Simulation summary

compound  space group  functional  lattice parameter a [Å]  unit-cell parameter c [Å]  ρ [g/cc]  mean NN distance [Å]  average layer spacing d_avg [Å]  experiment
r-BN  No. 160  rev-vdW-DF2  2.512  9.771  2.315  1.450  3.257  a = 2.504, c = 10.01 Å (rhombohedral, hexagonal axes), density 2.25 g/cm³ (rhombohedral)